Simulation summary

HSE06 ΔSCF on r2SCAN geometries gives a Zn atom (neighbours O at 1.91, 1.94 and 1.95 Å; nearest metal Ga at 3.02 Å; 3.47 Å from the defect) at interstitial H (charge +1; as a hydroxyl; nearest metals Zn at 2.6 Å, Zn at 2.6 Å, In at 2.8 Å, In at 2.9 Å and Ga at 3.2 Å) in low-density amorphous structure of InGaZnO$_{4}$ at 5.24 grams per cubic centimetre (remark: not checked against measurements; a learned potential made the glass; without the cell's charged background, about 0.2 eV higher per unit of positive charge) a core-level Zn 2p binding-energy shift (relative to its element's mean in the defect-free film) of 0.65 eV.

rev-vdW-DF2 gives the reaction Ti(CH3)2Cp2(g) + 7/2 [Al(N(CH3)2)3]2(g) → Al3Ti(s) + 2 Al(N(CH3)2)2(CH3)(g) + 2 AlCp(g) + 17 CH3NCH2(g) + 17/2 H2(g) (remark: this method missed its lab check, putting depositions too far uphill) an electronic reaction energy of 32.84 eV, a reaction free energy with each gas at 1 bar (200 °C) of 10.26 eV, a reaction free energy with each gas at 1 bar (300 °C) of 6.26 eV and a reaction free energy with each gas at 1 bar (400 °C) of 2.26 eV.

r2SCAN predicts that Si-terminated fluorite CoSi2(111) under a thin melt-quenched SiC layer (layer of 44 atoms per nm², mean of 2 samples, cut with its top layer 0.77 Å above the next (Co) layer, 147 Å² surface cell) (remark: not checked against measurements; a learned potential made the layer) has a fraction of reflected electrons that keep their in-plane wavevector of 0.28 and a fraction of electrons reflected into another band of 0.51.

RPBE//rev-vdW-DF2 predicts that CH$_{3}$C(C)CO/Ru(0001) (remark: the same calculation in rev-vdW-DF2 missed its lab check) has a formation energy (against CH4(g), H2O(g) and H2(g)) of 5.07 eV.

r2SCAN predicts that an O atom (bonded to 2 Ga and 1 Zn at 1.84 to 1.97 Å) (the higher in coupling of 2 such) in a-In–Ga–Zn–O with cation ratio In:Ga:Zn = 1:1:2 (defect-free, quenched sample 5) (remark: such values missed their lab check; a learned potential made the glass) has a quadrupole coupling C_Q of ¹⁷O of 4.22 MHz and a field-gradient asymmetry η of 0.36.

PBEsol predicts that the bcc W(110) / Mo-terminated A15 Mo3Al(001) junction (listed from the bottom up, matched at 14:4 surface cells, strained by up to 2.6%, close-packed rows parallel) (remark: the same calculation in r2SCAN missed its lab check; an idealized interface) has a work of adhesion (between the lower W and the upper Mo3Al) of 5.12 J/m².

rev-vdW-DF2//r2SCAN+rVV10 predicts that the reaction O-H* + Hf(OtBu)4 → O-Hf(OtBu)3* + tBuOH (Hf(OtBu)4 = tetrakis(tert-butoxo)hafnium) at a full inhibitor layer of trimethoxy(propyl)silane (bound by Si(nPr)(OMe)3 + H* → SiC5H13O2* + CH4O; 2.5 per nm²), less one molecule per cell, on a-HfO$_{2}$ (6.7 OH/nm²) (1.19 nm² cell) (remark: not checked against measurements; from a constrained structure, not a true saddle; one patch of a glass that a learned potential made; the top may be a constrained point on the way into the layer) has a transition-state energy (relative to the separated reactants) of 0.27 eV and a shift of the transition-state energy by the inhibitor (inhibited less uninhibited surface, each at its best site) of 1.78 eV.

r2SCAN+rVV10 predicts that perovskite-type SrTiO$_{3}$ ((110) film at -3% biaxial strain, space group Imm2) (remark: not checked against measurements) has a strain energy relative to the stress-free cell of 122.1 meV per formula unit and a mean in-plane stress (positive if tensile) of -11.9 GPa.